{"formula": "TiTaCo₂", "sg": "Pmm2", "xc": "DFT-PBE", "cell length a [Å]": 2.812, "b-axis length [Å]": 4.242, "c lattice constant [Å]": 4.608, "D_calc [g/cm3]": 10.47, "avg. NN distance rNN [Å]": 2.524}
{"formula": "Cu₂In₅", "sg": "I4/mmm", "case": "at 2 GPa", "xc": "DFT-PBE", "density of states within about 0.2 eV of the Fermi energy [states/eV per atom]": 0.413}
{"formula": "SnSeTe", "case": "sheet", "xc": "PW91", "remark": "doubtful", "electron work function [eV]": 5.21}
{"formula": "LuIr₃B₂", "sg": "P6/mmm", "xc": "DFT (r2SCAN)", "remark": "doubtful", "density of states within about 0.2 eV of the Fermi energy [states/eV per atom]": 0.298}